gaseous AlCl(NCO), name: chloro(isocyanato)aluminium by binary-encounter-Bethe (BEB) theory on G0W0 levels//ωB97X-D3(BJ) (remark: not checked against measurements) => electron kinetic energy at the ionisation cross-section peak (E_peak) 74 eV
gaseous AlH2Et, name: ethyldihydridoaluminium by binary-encounter-Bethe (BEB) theory on G0W0 levels//ωB97X-D3(BJ) (remark: not checked against measurements) => electron kinetic energy at the ionisation cross-section peak (E_peak) 64 eV